DFT results

PET-OMat-S (machine-learned potential) gives NiAg2Al5 (No. 25) an energy of formation of -0.10 eV per atom.
SevenNet-0 (machine-learned potential) predicts that Sr2RuNbO6 (P4/mmm) has an energy of formation of -2.36 eV per atom.